Simulation summary

K<sub>2</sub>Ca<sub>2</sub>Si<sub>2</sub>O<sub>7</sub> [P-31m] | r2SCAN meta-GGA | conduction-band effective mass: 0.45 m_e
HfZr2Al [P4/mmm] | r2SCAN meta-GGA (remark: metallic, and in good metals electrons carry most of the heat) | electronic thermal conductivity from the Wiedemann–Franz law at 300 K: 20 W/mK | B/G ratio: 1.70 | longitudinal elastic wave velocity (v<sub>l</sub>): 4.92 km/s | transverse elastic wave velocity v<sub>t</sub>: 2.82 km/s | mean sound speed: 3.14 km/s | Θ<sub>D</sub>: 340 K | amorphous limit of the lattice thermal conductivity: 0.78 W/mK